First-principles data

With r2SCAN+rVV10, we obtain for Mg2HgZnPo4 (space group I-42m) a magnetic moment of 0.00 μB per atom.

Calculations on rhombohedral YPdAu4 (space group #160) with r2SCAN yield a magnetic moment of 0.00 μB per atom.

With r2SCAN+rVV10, we obtain for rhombohedral manganese(III) sulphate (space group #146) a maximum local magnetic moment of 4.23 Bohr magnetons, a saturation magnetisation μ_0M_s of 0.11 T and a ferromagnetic stabilization energy relative to the lowest competing magnetic order of -13 meV per magnetic atom.

With r2SCAN+U, we obtain for tetragonal FeV2O4 a crystal density of 4.85 g cm⁻³ and a formation energy with respect to competing phases of -38 meV atom⁻¹. When FeV2O4 (spinel, Fd-3m) is measured, the density is 4.86 g/cm³ (X-ray density).